Within r2SCAN, Pca2₁ HfO2 with Ca on 6.25% and Nb on 12.5% of the cation sites (fully relaxed at zero stress, one Hf26Nb4Ca2O64 special quasirandom structure, uniform switching path that exchanges the polar and spacer layers) (remark: not checked against measurements) is found to have an E_reversed − E_initial (dopants fixed in place) of 4.7 meV per formula unit and a half the switched polarization along c of 50.8 μC cm⁻².
Al(CH3CH(CH2)CH3)2(EtCp) adsorbed on Al-terminated NiAl(100) was studied in optB88-vdW//rev-vdW-DF2 (remark: the same calculation in rev-vdW-DF2 missed its lab check; a bond is so stretched that an adsorbate may be little more than its pieces; an adsorbate's ring lies on the surface, and has nearly left its metal; some starts fell apart, so it may be short-lived), where its ΔE_ads (negative for stable adsorption) equals -3.10 eV and its formation energy relative to Al(s), CH4(g) and H2(g) equals 8.71 eV.
Within PBEsol on r2SCAN geometries, Mo dissolved in OsAl (Pm-3m) (chemical potentials bounded by the elemental phases or spontaneous vacancy formation, competing compounds not considered) (remark: the same calculation in r2SCAN missed its lab check; this route is in doubt) is found to have an activation energy for Os-vacancy-mediated diffusion at equilibrium under Os-rich conditions, referenced to the most stable site of 5.21 eV and an equilibrium E_a for Os-vacancy-assisted diffusion from the ground-state site, Al-rich of 3.47 eV.
Within r2SCAN+rVV10, a polar o-phase (Pca21) HfO2 (011) film with 8 layers of metal ions and vacuum on both sides (top and bottom surfaces each with 1 adsorbed NH3 per 37 Å² cell, polar direction c) (remark: not checked against measurements; the bare film is only metastable; it may have no barrier to the lower form; sensitive to the arrangement of H; only metastable) is found to have a change in ionization potential relative to the bare film (from the bulk VBM, averaged over both surfaces) of 0.31 eV.
acac_ad + HCOOH_ad → Hacac_ad + HCOO_ad on the (100) surface of Ir (Hacac: acetylacetone (enol), acac: acetylacetonate) was studied in r2SCAN+rVV10//rev-vdW-DF2 (remark: the same calculation in rev-vdW-DF2 missed its lab check; the barrier may be too low, as DFT didn't follow the whole path; a lower minimum lies just before the saddle), where its ΔE‡ from the separately adsorbed reactants equals 0.02 eV.
A C atom (bonded to H, 2 C and Hf; C-C 1.46 Å, C-Hf 2.42 Å) of intact adsorbed HfCp2Cl2 on (-111)-oriented monoclinic ZrO2 after surface hydroxylation (4.5 × 10¹⁴ OH/cm² in bridging sites) (surface coverage 0.75 nm⁻²) was studied in HSE06 ΔSCF on r2SCAN+rVV10 geometries (remark: its lab check passed, but had no case like this; partly dissociated, with a bond stretched by over 18%; at best metastable, as a reacted form is lower; a bond of the surface opens), where its BE(C 1s) relative to E_vac of the surface prior to adsorption (single-line experimental calibration) equals 288.16 eV.
Within RPBE//rev-vdW-DF2, H atom transfer from adsorbed SiHCH3 to the Si-terminated Mo5Si3(110) surface, leaving SiCH3* is found to have a forward activation barrier from the adsorbed reactant of 0.16 eV.
Within HSE06, As on Ga's site next to Ga on As's site in zinc-blende GaAs (F-43m) (charge -1, spin 1/2, about C3v symmetry, nucleus: Ga with 4 As at 2.45 to 2.46 Å, 6.11 Å from the atom with the most spin, mean of 6 alike) (remark: this charge is never the stable one; the isotropic part lacks core polarization) is found to have a smallest-magnitude principal value of the ⁶⁹Ga hyperfine tensor of 64.7 MHz, a ⁶⁹Ga A-tensor eigenvalue of intermediate magnitude of 65.2 MHz and a ⁶⁹Ga A-tensor eigenvalue of largest magnitude of 69.8 MHz.
An O atom (bonded to 1 In, 1 Ga and 2 Zn; 3.41 Å from the defect) at an O vacancy (charge 0; the missing O was bonded to 2 In and 1 Zn; nearest metals In at 1.9 Å, Zn at 2.3 Å, Zn at 2.6 Å, In at 2.7 Å and Zn at 3.2 Å) in amorphous In-Ga-Zn oxide (In:Ga:Zn = 2:1:2) was studied in r2SCAN (remark: not checked against measurements; a learned potential made the glass; it may ionize in a larger cell; with the core hole its sign may differ), where its initial-state O 1s binding energy relative to the average for oxygen in the defect-free film equals 0.15 eV and its ΔE_B(O 1s, initial state) with respect to the same site in the defect-free cell equals -0.26 eV.
an N dangling bond (backed by three Ga) with added H near the interface of Al2SiO5 on GaN(0001) (1.2 Å into the GaN from interface 2, the N face, (000-1), of GaN against Al2SiO5) was studied in HISS (remark: one site in one model; a metastable level in HSE06; a lower structure may be missing; involves a charge at which the stack's own anions bond to each other; the carrier is trapped on other atoms nearby; the same calculation in HSE06 missed its lab check), where its (+2/+1) charge transition level above the VBM of GaN equals 0.36 eV.
Within r2SCAN, a Ga atom (bonded to 4 O; 3.38 Å from the defect) at an O vacancy holding two H (charge 0; as two H on metals; the missing O was bonded to 2 Ga and 1 Zn; nearest metals Ga at 1.8 Å, Zn at 2.0 Å, Ga at 2.8 Å, Zn at 3.2 Å and Zn at 3.3 Å) in non-crystalline Ga-Zn oxide of metal composition Ga:Zn = 1:5 (remark: such values missed their lab check; a learned potential made the glass; includes a lasting rearrangement of the glass) is found to have a C_Q (e²qQ/h) of ⁷¹Ga of 9.2 MHz and an asymmetry parameter η of the electric field gradient tensor of 0.87.
A gain peak (mostly the antisymmetric C-H stretch of CH3 bonded to Sn) in the infrared difference spectrum (after less before, reacting groups only, field normal to the surface, 20 cm-1 line width) of the step O-SnMe3* + H2O → O-SnMe2(OH)* + CH4 (earlier: SnMe4 binds at O-H and loses Me as CH4) on a-InGaZnO4 (6.9 OH/nm²) (cell area 1.2 nm²) was studied in r2SCAN+rVV10 (remark: not checked against measurements; one small patch, and a learned potential made the glass; the product may have lower forms), where its IR intensity gain per cell, expressed as a single line of equal peak height equals 1.0 km/mol.